Formula; Space group; System; Method; Remark; Result; observed
WSnO5; Pmc2_1, No. 26; -0.8% (100) biaxial strain; DFT (PBE); doubtful; hole effective mass (harmonic mean over directions) 4.029 m_0; -
potassium dichloroargentate; P4/mmm, No. 123; -; vdW-DF; doubtful; hole effective mass (harmonic mean over directions) 1.013 m_0; -
Mg3PbS4; R3m, No. 160; at 4 GPa; DFT (r2SCAN); doubtful; hole effective mass (harmonic mean over directions) 2.049 m_0; -
stannite Cu2ZnSiS4; I-42m; -; rSCAN; -; hole effective mass (harmonic mean over directions) 0.562 m_0; -
Y2O2Te; I4/mmm; -; DFT (PBEsol); -; hole effective mass (harmonic mean over directions) 0.406 m_0; -
MgSnO2; P2_1/m, No. 11; -; DFT (PBEsol); -; hole effective mass (harmonic mean over directions) 1.164 m_0; -
Zn2SSe; P3m1; +1% biaxial strain in the (11-20) plane; DFT (r2SCAN); -; "hole effective mass (harmonic mean over directions) 0.412 m_0; total energy per atom referenced to zero strain 1.657 meV per atom; mean in-plane stress σ_∥ (positive = tensile) 1.308 GPa"; -
monoclinic lanthanum borate; -; +1% uniaxial strain parallel to [001]; PBE+D3; -; "hole effective mass (harmonic mean over directions) 1.443 m_0; total energy per atom referenced to zero strain 0.289 meV per atom; uniaxial stress (+ tensile, − compressive) 0.687 GPa"; -
scandium tantalate; I-4m2, No. 119; +3% uniaxial strain parallel to [100]; DFT (PBEsol); -; "hole effective mass (harmonic mean over directions) 1.793 m_0; total energy per atom referenced to zero strain 11.01 meV per atom; uniaxial stress (+ tensile, − compressive) 9.062 GPa"; -
K2H2OS; Pm; -; DFT (PBEsol); doubtful; hole effective mass (harmonic mean over directions) 2.529 m_0; -
Sr2AlNbO6; P4/mmm; -3% biaxial strain in the (100) plane; rSCAN; doubtful; hole effective mass (harmonic mean over directions) 1.262 m_0; -
CdSn2O3; C2/m; -1.2% uniaxial strain along [010]; DFT (r2SCAN); -; "hole effective mass (harmonic mean over directions) 1.625 m_0; total energy per atom referenced to zero strain 1.249 meV per atom; uniaxial stress (+ tensile, − compressive) -1.881 GPa"; -
manganese(II) oxide; R-3m, No. 166; -0.5% (0001) biaxial strain; DFT (r2SCAN); -; "hole effective mass (harmonic mean over directions) 0.829 m_0; max. atomic spin moment m_s 4.423 Bohr magnetons"; unstrained MnO (NaCl type, rhombohedrally distorted, R-3m): ordered moment 4.7 μB (for Mn)
BaSiO3; Amm2; -; DFT (PBEsol); -; "hole effective mass (harmonic mean over directions) 1.701 m_0; G_VRH 55.09 GPa; Hill-averaged Young's modulus 138.7 GPa; Hill-averaged Poisson ratio 0.259; isotropic aggregate V_P 5.605 km/s"; -
Sn2Hf2S7Se; Cm, No. 8; -; DFT (PBE); doubtful; hole effective mass (harmonic mean over directions) 0.572 m_0; -
NbGa2SbO8; Cm, No. 8; -; DFT (PBEsol); doubtful; hole effective mass (harmonic mean over directions) 7.218 m_0; -
AlGaIn2O6; Cm, No. 8; -; vdW-DF-cx; doubtful; hole effective mass (harmonic mean over directions) 2.093 m_0; -
MoHfCdO6; P312, No. 149; -; DFT (PBEsol); -; hole effective mass (harmonic mean over directions) 1.167 m_0; -
KLiTe; P4/nmm; -; WC; doubtful; hole effective mass (harmonic mean over directions) 0.614 m_0; -
gold(I) chloride; -; nanosheet, -0.5% in-plane biaxial strain; SCAN; doubtful; hole effective mass (harmonic mean over directions) 0.338 m_0; -
CdTiSi2O7; C2; -; DFT (PBE); doubtful; hole effective mass (harmonic mean over directions) 3.031 m_0; -
CsPbSnBr5; Fmmm; -; DFT (LDA); -; "hole effective mass (harmonic mean over directions) 1.216 m_0; G_VRH 12.56 GPa; Hill-averaged Young's modulus 31.60 GPa; Hill-averaged Poisson ratio 0.258; isotropic aggregate V_P 2.587 km/s"; -
Al2YInN4; Pm, No. 6; -; DFT (PBEsol); -; hole effective mass (harmonic mean over directions) 1.336 m_0; -
ordered Sn0.2Ge0.4Si0.4; Cm, No. 8; +1% (001) biaxial strain; DFT (PBEsol); doubtful: the gap is so narrow that the bands may be inverted; hole effective mass (harmonic mean over directions) 0.083 m_0; -
ordered Ge0.25Si0.75C; P3m1, No. 156; +1.5% uniaxial strain parallel to [0001]; DFT (PBEsol); -; "hole effective mass (harmonic mean over directions) 0.567 m_0; total energy per atom referenced to zero strain 3.657 meV per atom; uniaxial stress (+ tensile, − compressive) 7.441 GPa"; -
Sn2LaKO6; P4/mmm, No. 123; -2% uniaxial strain parallel to [001]; DFT (PBEsol); doubtful; hole effective mass (harmonic mean over directions) 1.823 m_0; -
InAgClBr; Amm2, No. 38; -; rev-vdW-DF2; doubtful; hole effective mass (harmonic mean over directions) 0.759 m_0; -
Mg2Cd3Te5; R3m; +1% uniaxial strain along [0001]; DFT (PBEsol); -; "hole effective mass (harmonic mean over directions) 0.246 m_0; total energy per atom referenced to zero strain 0.440 meV per atom; uniaxial stress (+ tensile, − compressive) 0.471 GPa"; -
Nb2LiNaO6; R3, No. 146; +1.2% (0001) biaxial strain; DFT (PBEsol); -; "hole effective mass (harmonic mean over directions) 2.721 m_0; total energy per atom referenced to zero strain 1.737 meV per atom; mean in-plane stress σ_∥ (positive = tensile) 2.345 GPa"; -
MgZn2O3; R3; at 5 GPa; revTPSS; -; hole effective mass (harmonic mean over directions) 0.694 m_0; -
NbBiBa2O6; Pmm2, No. 25; -; MS2; doubtful; hole effective mass (harmonic mean over directions) 0.976 m_0; -
SrGeTi2O6; P4mm; -; DFT (r2SCAN); -; hole effective mass (harmonic mean over directions) 0.661 m_0; -